DFT results

Calculations on MnCrN2 (space group P6_3/mmc, hexagonal) with r²SCAN (remark: With all its spins parallel, the crystal lies 98 meV per spin above this order in r2SCAN, which is far less than in the model. So its spins don't follow the model, and none of these values can be relied on) yield a paramagnetic Curie–Weiss temperature of -1110 K.